Calculations on Ba₂TaAg₃P₄ in #134 with r2SCAN yield a shear modulus of elasticity of 26 GPa and a Young modulus of 69 GPa.
With r2SCAN, we obtain for SrSnP in #129 a shear modulus of elasticity of 25 GPa and a Young modulus of 64 GPa.